DFT results

At the rev-vdW-DF2 level, the reaction SiH3Cl* → SiH2Cl* + H* on Si-terminated PtSi(011) (axes b < a < c) precovered with 3.8 CH2CHCH2 per nm² (1.58 nm² cell) (remark: not checked against measurements) shows a reaction energy (each species adsorbed separately) of -0.55 eV.
According to optB88-vdW//rev-vdW-DF2, the reaction Ti(N(CH3)2)2* → Ti(CH3NCH2)(N(CH3)2)* + H* on Si/Ti-terminated Ti5Si3(0001) (remark: this method puts whole depositions too far uphill; the program warned about an electronic state) has a reaction energy (each species adsorbed separately) of -1.67 eV.
According to optB88-vdW//rev-vdW-DF2, the reaction SiCl4* → SiCl3* + Cl* on Si-terminated tetragonal WSi2(112) precovered with 2.4 O per nm² (1.24 nm² cell) (remark: not checked against measurements; the layer rearranges into a lower form than its reference; the surface itself rearranges; the layer has a lower arrangement that the search missed) has a reaction energy (each species adsorbed separately) of -1.75 eV.
At the r²SCAN+rVV10//rev-vdW-DF2 level, BHCl₂(a) → BCl₂(a) + H(a) on the Rh(100) facet (remark: not checked against measurements) shows a reaction energy (each species adsorbed separately) of -0.31 eV.
According to optB88-vdW//rev-vdW-DF2, the reaction Ni(cyclo[CCHCHCHCH])(NO)* → Ni(NO)* + cyclo[CCHCHCHCH]* on Al-terminated NiAl(100) (remark: this method puts whole depositions too far uphill; an adsorbate's ring lies on the surface, and has nearly left its metal) has a reaction energy (each species adsorbed separately) of 0.26 eV.
At the r²SCAN on r²SCAN+rVV10 geometries level, the reaction P-O + HBr → P-Br + H-O of one molecule with one P-O bond in phosphorus-doped oxide (PSG) with 1 P per 8 Si (Si₃₂P₄O₇₄ cell) (for cleavage of one typical 1.54 Å bond between the P under attack (bound to 4 O) and the departing O (bound to 1 P and 1 Si, bond angle 157°)) (remark: the same calculation in r2SCAN+rVV10 missed its lab check on reaction energies; the glass is a bond-switching model) shows a reaction energy (from the free gas and the empty glass, negative if favourable) of 1.42 eV.
According to RPBE//rev-vdW-DF2, the reaction SiI₃OC(CH₃)(CHC(CH₃)(O))* → acac* + SiI₃* on Ni/Si-terminated NiSi(010) (axes b < a < c) (acac: acetylacetonate) (remark: not checked against measurements; a lower, chelated state may have been missed; an adsorbate has partly split; may include a sideways shift of the top layer, which this method favours) has a reaction energy (each species adsorbed separately) of -1.37 eV.
According to HSE06-D3(BJ)//r²SCAN+rVV10, the reaction InCl3(g) → InCl2* + Cl* (dissociative adsorption; InCl2 goes to the Si rest atom and Cl to the Si adatom) at an adatom and the nearest rest atom (bare Si and bare Si) on clean silicon (111) surface with a 2×2 array of adatoms (1.54 nm² supercell) (remark: not checked against measurements) has a reaction energy (from the separated reactants to the product) of -3.05 eV.
At the RPBE//rev-vdW-DF2 level, the decomposition of adsorbed CH₃O to adsorbed CH₃ and adsorbed O on silicon-terminated HfSi(210) (indexed with b < c < a) (remark: not checked against measurements) shows a reaction energy (each species adsorbed separately) of -0.40 eV.
According to RPBE//rev-vdW-DF2, breakdown of RuH(PF₃)₄ already adsorbed on Al/Ru-terminated RuAl(110) into RuH(PF₃)₃* and PF₃* (remark: this method puts whole depositions too far uphill) has a reaction energy (each species adsorbed separately) of -1.52 eV.
According to optB88-vdW//rev-vdW-DF2, the surface step CHOH* → CH* + OH* on Al-terminated ZrAl₃(110) with the D0₂₃ structure (remark: not checked against measurements) has a reaction energy (each species adsorbed separately) of -2.29 eV.
According to r²SCAN+rVV10, the etch step (*F)(*SbH)GaF2 → the surface without it + GaF3(g) (GaF3 leaving; once the site has reacted with 3 HF) on adsorbate-free GaSb(110) (1.58 nm² supercell) (remark: not checked against measurements) has a reaction energy (to the separated products) of 1.73 eV.